Computed values

crystal & space group & method & B_0 [GPa] \\
\hline
TaCu3 & Pm-3m & rVV10 & 157 \\